Simulation summary

According to first-order quasi-harmonic phonons in HSE06 (with r2SCAN's k-mesh correction), MgZn3Te4 in I-42m has a HSE06 equilibrium volume at 300 K with phonon contributions of 30.42 Å^3/atom and a degree of cancellation of the positive part of the thermal expansion by negative-γ phonon modes at 300 K with the HSE06 hybrid functional of 20 %.